Calculated properties

DFT-r2SCAN gives ZrNiPdZn (F-43m) a calculated band gap of 0.00 eV. DFT-HSE06 predicts that KIn2UBr8 (P2/m) has a calculated band gap of 0.34 eV. DFT-HSE06 gives C6H10O5 (C2) a calculated band gap of 5.99 eV. DFT-HSE06 predicts that CrO₆RaTe (C2) has a calculated band gap of 2.86 eV.